Computed values

PBE run on NiSi₂/Si (type A, 1/3 B in plane 2, doping 2.5 × 10²⁰ cm⁻³) finished: ΦBn = 0.671 eV, ideal work of adhesion = 2.20 J m⁻², EF depth into the slab bands = 0.097 eV, decimal logarithm of the specific contact resistivity ρc on the p-doped semiconductor = -9.19 Ω cm²